Simulation summary

| compound | space group | functional | remark | result |
|---|---|---|---|---|
| ordered AlP0.75As0.25 | #115 | DFT (r2SCAN) | without LO-TO splitting | highest zone-center phonon frequency 470 cm⁻¹ |
| magnesium tin bismuth arsenide (MgSn2BiAs) | #36 | MACE-MPA-0 (machine-learned potential) | - | highest zone-centre vibration of the computed cell 208.9 cm⁻¹ |